Simulation summary

Cl diffusion along the coincidence interface of Cu(111) with N-terminated wurtzite AlN(000-1), matched at 13:9 surface cells, rotated by 13.9°, AlN strained by -2.2% and -2.2% by RPBE (remark: the same calculation in r2SCAN missed its lab check; an idealized interface; the cell's two interfaces act on each other across the thin layer) → migration barrier of the pair of substitutional Cl and a vacancy on Cu sites (along [-101]) 1.24 eV, migration barrier of the pair of substitutional Cl and a vacancy on Cu sites (along [1-21]) 1.24 eV, migration barrier of the Cl interstitial or interstitialcy (along [-101]) 0.61 eV, migration barrier of the Cl interstitial or interstitialcy (along [1-21]) 0.61 eV